Simulation summary

| compound | case | method | remark | log10(A/s⁻¹) at 900 °C (ZPE term included in A) |
|---|---|---|---|---|
| a-Si2N2O | reaction Si-N + H2S → Si-SH + H-N of one molecule with one Si-N bond, a 1.87-Å bond chosen so that both the transition state and the product are low in energy, with 1 O and 3 N on the attacked Si and 3 Si on the leaving N at 89° and 153° to the bond | transition-state theory on r2SCAN+rVV10 | not checked against measurements; a learned potential made the glass; a higher saddle may lie on the way; no tunnelling or back reaction | 12.5 |
| fluorosilicate glass (SiOF) with 7% F (modelled as Si36F8O68) | reaction Si-O + HBr → Si-Br + H-O of one molecule with one Si-O bond, at one 1.62 Å bond picked as typical, with the attacked Si bonded to 4 O, and the leaving O to 2 Si at an angle of 142° to the bond | transition-state theory on r2SCAN+rVV10 | not checked against measurements; the glass is a bond-switching model; the highest of 2 saddles; no tunnelling or back reaction | 11.6 |